First-principles data

In4GaAsSb4 (space group Imm2) (+2.4% biaxial strain in the (001) plane) was studied in optPBE-vdW, where its strain energy Es equals 6.277 meV atom⁻¹ and its average in-plane stress (tensile positive) equals 1.211 GPa. Mg2YPt2 (space group I4/mmm) was studied in HISS, where its calculated E_gap equals 0.00 eV. Y2ScInN4 (space group P4/mmm) (+1.5% isotropic strain within the (001) plane) was studied in optB86b-vdW, where its volume per atom equals 13.7 Å³ per atom. KNbO3 (space group P4mm) (+2% axial strain along [001] at fixed cross-section) was studied in SevenNet-l3i5 (machine-learned potential), where its lowest q = 0 optical phonon frequency ν_opt (minus sign if imaginary) equals -111.6 cm^-1.